Q: What does DFT-r2SCAN give for the (110) InNiPdY surface (F-43m) (7.0 Å slab)?
A: The DOS within ~0.2 eV of EF is 0.637 states/eV per atom.

Q: What does DFT-HSE06 give for the (100) O4SnV surface (I4_1md) (9.8 Å slab)?
A: The DOS within ~0.2 eV of EF is 0.114 states/eV per atom, the spin polarisation of the electronic states near the Fermi level is 100 % and the maximum spin magnetic moment on a single atom is 1.573 Bohr magnetons.

Task: estimate the r²SCAN+rVV10 result for the (111) surface of Ni6BSn2 (Fm-3m) (8.7 Å film).
Answer: DOS within ~0.2 eV of EF 0.598 states/eV per atom

Task: estimate the DFT-r2SCAN result for a film, in (110) orientation, of Mg3Sr4Zn2 (~8 Å thick, indexed on the ordered crystal's axes, outermost Zn replaced by Cd).
Answer: DOS within ~0.2 eV of EF 0.919 states/eV per atom

Task: estimate the DFT-HSE06 result for the (010) MnRh3Sc2 surface (Cmmm) (6.6 Å slab).
Answer: DOS within ~0.2 eV of EF 0.372 states/eV per atom, spin polarisation of the electronic states near the Fermi level -1.77 % and maximum spin magnetic moment on a single atom 4.145 Bohr magnetons

Task: estimate the DFT-PBEsol result for La3Si2C2 (I4/mmm).
Answer: DOS within ~0.2 eV of EF 0.703 states/eV per atom

Q: What does r²SCAN+SOC give for LiSnS2 (R-3m)?
A: The DOS within ~0.2 eV of EF is 0.354 states/eV per atom and the average vF is 4.913 10⁵ m/s.

Task: estimate the DFT-r2SCAN result for the (110) C5Ta2VW2 surface (I4/mmm) (4.4 Å slab).
Answer: DOS within ~0.2 eV of EF 0.584 states/eV per atom

Q: What does DFT-PBEsol give for BaGe2MgPt (I-4m2)?
A: The DOS within ~0.2 eV of EF is 0.406 states/eV per atom, the Voigt–Reuss–Hill shear modulus is 40.44 GPa, the polycrystalline Young's modulus (Hill) is 102.0 GPa, the second-order elastic constant C11 is 123.3 GPa, the second-order elastic constant C12 is 38.54 GPa and the second-order elastic constant C13 is 51.90 GPa.

Q: What does r²SCAN+SOC give for the (100) IrRh3 surface (I4/mmm) (3.8 Å slab)?
A: The DOS within ~0.2 eV of EF is 1.815 states/eV per atom.

Q: What does HSE12 give for the (001) AuNi6Zn5 surface (P2/m) (18.7 Å slab)?
A: The DOS within ~0.2 eV of EF is 0.221 states/eV per atom.

Q: What does rev-vdW-DF2 give for the (110) MoN2W2Zr surface (P4mm) (4.3 Å slab) (remark: doubtful)?
A: The DOS within ~0.2 eV of EF is 0.920 states/eV per atom.

Q: What does DFT-r2SCAN give for the (110) NiRuY2 surface (Fm-3m) (7.1 Å slab) (remark: doubtful)?
A: The DOS within ~0.2 eV of EF is 0.658 states/eV per atom.

Task: estimate the DFT-PBEsol result for the (11-20) NiSiZr surface (P6_3mc) (4.0 Å slab).
Answer: DOS within ~0.2 eV of EF 0.893 states/eV per atom

Task: estimate the DFT-PBEsol result for the (001) AsBiSr surface (Cmcm) (4.3 Å slab) (remark: doubtful).
Answer: DOS within ~0.2 eV of EF 0.939 states/eV per atom

Q: What does DFT-HSE06 give for a film, in (001) orientation, of Hf2IrPd (~9 Å thick, indexed on the ordered crystal's axes, outermost Ir replaced by Ni)?
A: The DOS within ~0.2 eV of EF is 0.613 states/eV per atom.

Task: estimate the optPBE-vdW result for the (100) orthorhombic LaO3Ti surface (8.4 Å slab).
Answer: DOS within ~0.2 eV of EF 0.527 states/eV per atom

Q: What does DFT-PBEsol give for a film, in (110) orientation, of Co2CuTi3 (roughly 8 Å in thickness, outermost Co sites occupied by Ru)?
A: The DOS within ~0.2 eV of EF is 0.925 states/eV per atom.

Task: estimate the BLYP result for the (100) surface of Sr2Cu3O5 (Cmmm) (7.8 Å film).
Answer: DOS within ~0.2 eV of EF 0.768 states/eV per atom

Q: What does SCAN+rVV10 give for the (100) surface of Sc4TiAs5 (I4/m) (8.4 Å film)?
A: The DOS within ~0.2 eV of EF is 0.426 states/eV per atom.

Q: What does r²SCAN+SOC give for the (10-10) AlAs3Ga5N3 surface (P31m) (16.0 Å slab)?
A: The DOS within ~0.2 eV of EF is 0.033 states/eV per atom.

Task: estimate the r²SCAN+SOC result for the (100) surface of WP2 (Cmc21) (6.3 Å film).
Answer: DOS within ~0.2 eV of EF 0.608 states/eV per atom

Q: What does DFT-HSE06 give for the (100) HfMgPt2Sr surface (I-4m2) (4.3 Å slab) (remark: doubtful)?
A: The DOS within ~0.2 eV of EF is 0.749 states/eV per atom.

Q: What does DFT-HSE06 give for the (100) NiPTa surface (Pnma) (12.1 Å slab)?
A: The DOS within ~0.2 eV of EF is 0.390 states/eV per atom.